Computed values

- ordered Mg₀.₅Zn₀.₅O in R3̄m, No. 166: PBEsol (remark: doubtful: it includes the strain energy of another functional's geometry) ΔHf -2.2 eV per atom
- Ge2STe in P21/m: optB86b-vdW ΔHf -0.2 eV per atom
- ordered W₀.₅Mo₀.₅Te₂ in Cm, No. 8, freestanding sheet, 1 ML: PBE+D3(BJ) ΔHf 0.0 eV per atom
- AlIn2GaO6 in R3: MACE-MPA-0 (machine-learned potential) ΔHf -2.1 eV per atom
- BiSbS3 in Cm: PBE+D3(BJ) ΔHf -0.4 eV per atom
- LaPt₅ in P6/mmm, No. 191: PBEsol ΔHf -0.7 eV per atom
- Sr₂MgMoO₆ in I4/m, No. 87: PBE ΔHf -2.6 eV per atom
- W6Mo in C2/m: PBE (remark: doubtful: it includes the strain energy of another functional's geometry) ΔHf 0.0 eV per atom
- CdGeI6 in P312, sheet, 1 layer: PBE+D3 (remark: doubtful: it includes the strain energy of another functional's geometry) ΔHf -0.5 eV per atom
- FeAl₂F₉ in P3̄m1, No. 164: PBE ΔHf -3.0 eV per atom
- In5As2Sb3 in R3m: PBEsol ΔHf -0.1 eV per atom
- TiSnS₄ in Imma, No. 74: PBE ΔHf -0.8 eV per atom